Simulation summary

Task: estimate the transition-state theory on optB88-vdW//r2SCAN+rVV10 result for the reaction Y(MeCp)3 → C18H20Y* + H* (by C-H scission, on the surface's metal atoms; Y(MeCp)3 = tris(methylcyclopentadienyl)yttrium) on clean TiN(100) (1.16 nm² cell, gas at 10 Pa) (remark: r2SCAN+rVV10 missed its lab check on sticking probabilities).
Answer: Arrhenius activation energy of the reaction from the adsorbed state (250 °C) 0.94 eV, log10 of the rate constant of the reaction from the adsorbed state in s⁻¹ (250 °C) 4.0, log10 of the reverse rate constant in s⁻¹ (250 °C) 2.5 and log10 of the reaction probability per collision (250 °C) -3.5

Task: estimate the transition-state theory on r2SCAN+rVV10 result for the reaction Si(OH)(OtBu)3 → C12H27O4Si* + H* (by O-H scission; Si(OH)(OtBu)3 = tris(tert-butoxy)(hydroxy)silane) at a full inhibitor layer of aniline (bound by aniline → C6H6N* + ½ H2; 1.9 per nm²), less one molecule per cell, on Ru (0001), bare (1.57 nm² cell, gas at 10 Pa) (remark: not checked against measurements; an unconfirmed saddle; with estimated vibrations).
Answer: Arrhenius activation energy of the reaction from the adsorbed state (250 °C) 0.06 eV, log10 of the prefactor of the reaction from the adsorbed state in s⁻¹ (250 °C) 13.1, log10 of the rate constant of the reaction from the adsorbed state in s⁻¹ (250 °C) 12.5 and log10 of the reaction probability per collision (250 °C) 0.0